DFT results

With optB88-vdW//r2SCAN+rVV10, we obtain for the reaction PhCOOH → C7H5O2* + H* (by O-H scission, opening one of the surface's Si-O bonds; PhCOOH = benzoic acid) on methylated a-SiO2 slab modeling SiOCH, bearing 2.8 Si-CH3 groups and 1.4 OH groups per nm² (1.45 nm² cell) (remark: r2SCAN+rVV10 missed its lab check on barriers; one patch of a glass that a learned potential made; the slab may have a lower form) a surface reaction barrier starting from the adsorbed state of 1.71 eV and an ETS relative to the separated reactants of 0.65 eV.

With optB86b-vdW on r2SCAN geometries, we obtain for Ga impurity in NiAl in Pm-3m, #221 (rich limits set by the pure elements or spontaneous vacancies, ignoring other compounds) (remark: the same calculation in r2SCAN missed its lab check; this route is in doubt) an activation energy for Ni-vacancy-mediated diffusion at equilibrium under Ni-rich conditions, referenced to the most stable site of 6.10 eV, a Ni-rich equilibrium activation enthalpy of diffusion via V_Al, with its most stable site as the zero of energy of 2.53 eV, an Al-rich equilibrium activation enthalpy of diffusion via V_Ni, with its most stable site as the zero of energy of 2.91 eV and an activation energy for Al-vacancy-mediated diffusion at equilibrium under Al-rich conditions, referenced to the most stable site of 3.59 eV.

Calculations on Cu_Si in 4H-SiC in P63mc, #186 (4H polytype, charge -2, spin 1/2, on the hexagonal site of Si, about Cs symmetry, nucleus: C with 3 Si at 1.82 to 1.85 Å and 1 Cu at 2.01 Å, 2.01 Å from the atom with the most spin, mean of 2 alike) with HSE06 yield an isotropic ¹³C hyperfine coupling constant of 42.6 MHz, a ¹³C anisotropic hyperfine parameter b (A∥ = a + 2b) of 17.4 MHz, a spin-up minus spin-down electron count in the atom's Voronoi cell of 0.175 electrons, a site-projected net spin of s character (PAW sphere) of 0.009 electrons and a local p-channel spin population (PAW-sphere projection) of 0.093 electrons.

Calculations on free-standing SnO2 in the rutile structure (P42/mnm, (101) slab, thickness = 7 cation layers) (bare) with one-shot HSE06 on r2SCAN+rVV10 orbitals and geometries (remark: not checked against measurements; a one-shot gap may be too wide; the k-mesh can miss a band edge) yield an E_vac − E_CBM(bulk) averaged over both faces of 5.80 eV.

Calculations on a free-standing (010) nanofilm (thickness 0.67 nm) of NiSi in Pnma, #62 (4 atomic layers, with 3.5 N atoms/nm² adsorbed in an ordered layer on the top face) with r2SCAN (remark: not checked against measurements) yield an adsorption energy per N atom relative to ½ N2 (negative = bound, no ZPE) of -1.18 eV.

Calculations on an O atom (bonded to 3 Ga; 3.70 Å from the defect) at interstitial H (charge -1; as a hydroxyl; nearest metals Ga at 2.4 Å, In at 2.5 Å, In at 2.8 Å, Ga at 2.9 Å and Ga at 3.0 Å) in amorphous In-Ga-O with In:Ga = 1:2 with r2SCAN (remark: not checked against measurements; a learned potential made the glass; it may ionize in a larger cell; metals trap two of the electrons, and in HSE06 such forms are almost never as stable as charge +1; without the cell's charged background, about 0.2 eV higher per unit of positive charge; with the core hole its sign may differ) yield an initial-state chemical shift of the O 1s binding energy from its mean in the defect-free film of 0.54 eV and an initial-state O 1s core-level binding energy shift relative to the same atom in the defect-free structure of 0.04 eV.

With harmonic transition-state theory on rev-vdW-DF2, we obtain for splitting of chemisorbed SiH2Br2 into adsorbed SiHBr2 and a hydrogen adatom on Si-terminated NbSi2(10-12) (remark: this method missed its lab check on barriers; it probably has a faster way to split) a log10(k_rev/s⁻¹) at 300 °C, per site at unit coverages of 9.5 and a log₁₀ of the surface reaction probability per collision from the gas phase at 300 °C of 0.0.

Calculations on the reaction N-H* + SiMe3Cl → N-SiMe3* + HCl (SiMe3Cl = chlorotrimethylsilane) on amorphous Si3N4 with 4.3 NH2 and 4.3 NH per nm² (1.16 nm² cell) with r2SCAN+rVV10 (remark: not checked against measurements; its edge-sharing tetrahedra may be unusually reactive; one patch of a glass that a learned potential made; the adsorbed by-product has given its proton to another atom; the slab has a lower form) yield a ΔEr for forming the adsorbed products from the non-interacting reactants of -0.65 eV and a reaction energy for desorption of the gaseous product of 0.80 eV.

Calculations on Al_In in bixbyite In2O3 (charge +1, spin 1/2, on the In site with 6 O at a mean 2.19 Å, about C2 symmetry, nucleus: In with 6 O at 2.16 to 2.33 Å, 2.33 Å from the atom with the most spin, mean of 2 alike) with HSE06 (remark: the isotropic part lacks core polarization) yield a smallest-magnitude principal component of the indium-115 hyperfine interaction of -35.8 MHz, a principal ¹¹⁵In hyperfine coupling constant of intermediate magnitude of -36.3 MHz and a ¹¹⁵In HFC tensor principal value of greatest magnitude of -40.5 MHz.

Calculations on a freestanding [0001]-oriented nanowire, 0.79 nm in diameter, of Pd2Si in P-62m, #189 (12 atoms per repeat, as Pd8Si4, 300 K, current along the wire) with PBEsol + non-self-consistent spin-orbit coupling on rescaled r2SCAN geometries (remark: not checked against measurements; very sensitive to the Fermi level) yield a ballistic conductance of 2.86 G₀, a ballistic conductance per unit cross-sectional area of 0.463 ×10¹⁵ S/m², a ballistic conductance per unit area relative to bulk of 0.975 and a fraction of bulk conductivity at the same constant scattering time of 0.424.

With CCSD(T)//PBE0-D3(BJ), we obtain for the gas-phase reaction CuCl2 → CuCl + Cl (remark: a large T1 diagnostic; the program warned about an electronic state) a bond dissociation enthalpy at 298 K of 234.7 kJ mol⁻¹.

With r2SCAN+rVV10//rev-vdW-DF2, we obtain for the elementary step Ti(NH)Cl3* → TiNCl3* + H* at the N/Ti-terminated (100) surface of TiN (remark: the same calculation in rev-vdW-DF2 missed its lab check) an activation energy (Ea) relative to the adsorbed reactant state of 1.57 eV.

With ωB97M-V without VV10//ωB97X-D3(BJ), we obtain for gaseous Co(allyl)(CO)3 (name: (allyl)tricarbonylcobalt) a μ of 1.59 D.

Calculations on Sc substituting for Ga paired with an N vacancy at the 180° domain wall on (21-30) in wurtzite GaN (an IDB* with a kink every 2½ cells, whose step moves those kinks, charge +1, defect at (0.333, 0.667, 0) and (-0.333, 0.333, 0) of the non-polar parent's cell, one defect per 87 Å² of wall) with LDA on r2SCAN+rVV10 geometries (remark: not checked against measurements) yield a barrier to domain-wall motion in the defect-free reference, same wall area of 1.146 eV.

With B3LYP-D4/C-PCM, we obtain for the first transition state in the aqueous cleavage of the Si-C bond of Si(OH)3-CH2SiH3 (a cluster model of SiC or SiCO) by HF2⁻ (no further explicit waters, etchant at 1 mol/L, associative path; at this point: Si-F forms) a distance between the central Si and the leaving C of 1.863 Å, an imaginary frequency (absolute value) of 128 1/cm, a silicon–fluorine separation along the forming bond of 2.142 Å and a ∠(incoming group···central atom–leaving group) of 84 deg.

With transition-state theory on ωB97M-V//PBE0-D3(BJ), we obtain for the gas-phase reaction Pt(acac)2 + HF → PtF(acac) + Hacac (acac: acetylacetonato) (remark: not checked against measurements; the saddle lies below the separated products; a lower saddle may have been missed; the barrier from the reactants' complex may be much higher) a log10 of the rate per molecule in s⁻¹ at a co-reactant partial pressure of 100 Pa and 200 °C of -9.9, a log10 of the rate per molecule in s⁻¹ at a co-reactant partial pressure of 100 Pa and 300 °C of -6.3 and a log10 of the rate per molecule in s⁻¹ at a co-reactant partial pressure of 100 Pa and 400 °C of -4.3.

With collision-limit rate theory on PBE0-D3(BJ)//ωB97X-D3(BJ), we obtain for Al(CH3)2Cl + CH3OH → Al(CH3O)(CH3)2 + HCl (gas-phase protonolysis) (remark: the same calculation in ωB97M-V missed its lab check on rates; no saddle was found, and the real rate may be far lower) a log10 k∞ at 100 °C (upper limit, k∞ in cm³ molecule⁻¹ s⁻¹) of -14.9, a log10 k∞ at 200 °C (upper limit, k∞ in cm³ molecule⁻¹ s⁻¹) of -13.9, a log10 k∞ at 300 °C (upper limit, k∞ in cm³ molecule⁻¹ s⁻¹) of -13.2 and a log10 k∞ at 400 °C (upper limit, k∞ in cm³ molecule⁻¹ s⁻¹) of -12.7.

Calculations on the •Si≡O3 defect near the SiO2/Si(001) interface (3.1 Å into the amorphous SiO2 from interface 1, total charge 0, reaction: Si• + H2 → Si-H + H) with r2SCAN + harmonic transition-state theory (remark: one path at one site in one model; an end point may not be fully relaxed; only H's modes are counted; no tunnelling; the same calculation in HSE06 missed its lab check) yield a KIE (kH/kD) of the forward reaction at 125 °C of 5.0 and a KIE (kH/kD) of the forward reaction at 400 °C of 3.0.

With HSE06 on r2SCAN+rVV10 geometries, we obtain for the P21/c monoclinic phase of HfO2 with Sc dopants at 18.8% of cation sites and charge-neutralizing O vacancies at 4.69% of sites (stress-free, one quasi-random Hf26Sc6O61 cell) (remark: not checked against measurements) a calculated band gap (counting any defect levels) of 5.49 eV.

Calculations on (cyclopentadienyl)tris(dimethylamido)hafnium adsorbed on a full inhibitor layer of iodoethane (bound by EtI → C2H4* + I* + ½ H2; 2.5 per nm²) on clean Ru(0001) surface (1.57 nm² cell) with rev-vdW-DF2//r2SCAN+rVV10 (remark: not checked against measurements) yield an adsorption energy for molecular (undissociated) adsorption, negative if favourable of -0.75 eV.

With LAK ΔSCF on r2SCAN geometries, we obtain for an O atom (neighbours Ga at 1.88 Å (which has 5 O), Zn at 2.10 Å (5 O), In at 2.14 Å (5 O), In at 2.35 Å (5 O); 2.62 Å from the defect) at an O vacancy (charge 0; the missing O was bonded to 3 In and 1 Zn; nearest metals Zn at 1.6 Å, In at 2.0 Å, In at 2.3 Å, In at 2.5 Å and Zn at 3.0 Å) in amorphous-phase InGaZnO4 (remark: not checked against measurements; a learned potential made the glass) a ΔBE(O 1s) relative to the O mean in the defect-free film of -0.07 eV.

Calculations on gaseous SnCl2(thf) (name: dichloro(tetrahydrofuran)tin) with B2GP-PLYP-D3(BJ)//ωB97X-D3(BJ) (remark: not checked against measurements) yield a vertical ionization potential of 9.10 eV, an IE_ad of 8.55 eV, an EA_ad (anion is a loosely bound fragment complex) of 0.97 eV and an anion vertical detachment energy (anion consists of loosely bound fragments) of 1.91 eV.

With r2SCAN+rVV10, we obtain for the reaction Si-H + NH3 → Si-NH2 + H2 of one molecule with one Si-H bond in hydrogenated amorphous silicon nitride (SiN:H) with 20% H (modelled as Si44N62H26) (at one 1.48 Å bond picked as typical, with the attacked Si bonded to H at 1.48, N at 1.73, N at 1.74 and N at 1.81 Å, and the leaving H to 1 Si) (remark: this method missed its lab check on reaction energies; the glass is a bond-switching model; includes a lasting rearrangement of the glass) an energy of reaction (referenced to the free gas and pristine glass, with the byproduct desorbed to the gas phase, negative when favorable) of -0.39 eV.

Calculations on one Ni atom on free-standing pristine monolayer 1H-WSe2, at 6% biaxial tension (where it lands, in a periodic sheet of 81 atoms) with r2SCAN+rVV10 yield an absolute HOMO level on the vacuum scale, atom side of -5.32 eV and an E_LUMO − E_vac (atom side) of -4.52 eV.